DFT results

At the r²SCAN+rVV10 level, C₁₆H₁₀N₄ (P2₁/c, #14) shows a mean Bader basin volume (C) of 9.7 Å³, a mean Bader basin volume (H) of 6.0 Å³ and a mean Bader basin volume (N) of 15.7 Å³.
According to r²SCAN+rVV10, K₂IBr (R3̄m, #166) has a mean Bader basin volume (K) of 22.5 Å³, a mean Bader basin volume (I) of 60.5 Å³ and a mean Bader basin volume (Br) of 49.6 Å³.
At the r2SCAN level, Ni12GeSi3 (P4/mmm) shows a mean Bader basin volume (Ni) of 10.4 Å³, a mean Bader basin volume (Ge) of 12.2 Å³ and a mean Bader basin volume (Si) of 10.7 Å³.
At the r²SCAN+U level, Ag₆MgMo₁₀O₃₃ (P1, #1) shows a mean Bader basin volume (Ag) of 18.8 Å³, a mean Bader basin volume (Mg) of 5.4 Å³, a mean Bader basin volume (Mo) of 9.4 Å³ and a mean Bader basin volume (O) of 14.2 Å³.
At the r²SCAN+rVV10 level, CaCu₂F₁₂ (P4̄m2, #115) shows a mean Bader basin volume (Ca) of 11.8 Å³, a mean Bader basin volume (Cu) of 5.8 Å³ and a mean Bader basin volume (F) of 13.5 Å³.
At the r2SCAN level, Ca2Al5 (C2/m) shows a mean Bader basin volume (Ca) of 14.9 Å³ and a mean Bader basin volume (Al) of 24.3 Å³.
At the r2SCAN level, AgCuOTe (P4/nmm, #129) shows a mean Bader basin volume (Ag) of 19.8 Å³, a mean Bader basin volume (Cu) of 11.6 Å³, a mean Bader basin volume (O) of 13.5 Å³ and a mean Bader basin volume (Te) of 33.3 Å³.
According to r2SCAN, Ca3PuHf2N6 (C2/m) has a mean Bader basin volume (Ca) of 11.8 Å³, a mean Bader basin volume (Pu) of 16.2 Å³, a mean Bader basin volume (Hf) of 11.0 Å³ and a mean Bader basin volume (N) of 15.1 Å³.
At the r2SCAN level, Ca₃Ni₇Pd₂ (R3̄m, #166) shows a mean Bader basin volume (Ca) of 12.5 Å³, a mean Bader basin volume (Ni) of 15.3 Å³ and a mean Bader basin volume (Pd) of 17.9 Å³.
At the r2SCAN level, Li₃Au₅ (Cmmm, #65) shows a mean Bader basin volume (Li) of 3.2 Å³ and a mean Bader basin volume (Au) of 23.1 Å³.
At the r2SCAN level, Mn₅NiPd₆ (Immm, #71) shows a mean Bader basin volume (Mn) of 11.2 Å³, a mean Bader basin volume (Ni) of 12.3 Å³ and a mean Bader basin volume (Pd) of 17.4 Å³.
According to r²SCAN+rVV10, P (phosphorus) (P3̄m1, #164) has a mean Bader basin volume (P) of 21.6 Å³.
At the r2SCAN level, SrLaPdAg (Amm2, #38) shows a mean Bader basin volume (Sr) of 20.8 Å³, a mean Bader basin volume (La) of 26.4 Å³, a mean Bader basin volume (Pd) of 32.5 Å³ and a mean Bader basin volume (Ag) of 32.7 Å³.
At the r2SCAN level, ZrTi₂Te (Cmcm, #63) shows a mean Bader basin volume (Zr) of 17.9 Å³, a mean Bader basin volume (Ti) of 15.7 Å³ and a mean Bader basin volume (Te) of 30.3 Å³.
At the r²SCAN+U level, LiFeF₅ (C2/c, #15) shows a mean Bader basin volume (Li) of 3.2 Å³, a mean Bader basin volume (Fe) of 6.4 Å³ and a mean Bader basin volume (F) of 14.3 Å³.
According to r2SCAN, Ca3Y (R-3m) has a mean Bader basin volume (Ca) of 32.8 Å³ and a mean Bader basin volume (Y) of 60.4 Å³.
According to r2SCAN, Sc₂Mg₃Ni₂ (Cmmm, #65) has a mean Bader basin volume (Sc) of 12.3 Å³, a mean Bader basin volume (Mg) of 20.5 Å³ and a mean Bader basin volume (Ni) of 23.9 Å³.
According to r2SCAN, Ba₂CaPt₇Al₂ (R3̄m, #166) has a mean Bader basin volume (Ba) of 22.7 Å³, a mean Bader basin volume (Ca) of 13.6 Å³, a mean Bader basin volume (Pt) of 23.8 Å³ and a mean Bader basin volume (Al) of 5.4 Å³.
According to r2SCAN, LaNiCuIn₅ (Imm2, #44) has a mean Bader basin volume (La) of 25.5 Å³, a mean Bader basin volume (Ni) of 17.0 Å³, a mean Bader basin volume (Cu) of 17.5 Å³ and a mean Bader basin volume (In) of 22.9 Å³.
At the r2SCAN level, Na3Mn2NpSe6 (C2/m) shows a mean Bader basin volume (Na) of 9.6 Å³, a mean Bader basin volume (Mn) of 12.3 Å³, a mean Bader basin volume (Np) of 20.0 Å³ and a mean Bader basin volume (Se) of 34.5 Å³.
At the r2SCAN level, YCuSi (I41md) shows a mean Bader basin volume (Y) of 15.6 Å³, a mean Bader basin volume (Cu) of 18.5 Å³ and a mean Bader basin volume (Si) of 22.2 Å³.
At the r2SCAN level, half-Heusler NiZnSb shows a mean Bader basin volume (Ni) of 13.8 Å³, a mean Bader basin volume (Zn) of 13.6 Å³ and a mean Bader basin volume (Sb) of 23.5 Å³.
At the r²SCAN+rVV10 level, BiPaCl₂F₆ (Pmmn, #59) shows a mean Bader basin volume (Bi) of 20.0 Å³, a mean Bader basin volume (Pa) of 15.7 Å³, a mean Bader basin volume (Cl) of 30.5 Å³ and a mean Bader basin volume (F) of 15.3 Å³.
According to r2SCAN, BaPt₂GeBi (P2₁/m, #11) has a mean Bader basin volume (Ba) of 24.5 Å³, a mean Bader basin volume (Pt) of 25.4 Å³, a mean Bader basin volume (Ge) of 16.4 Å³ and a mean Bader basin volume (Bi) of 25.8 Å³.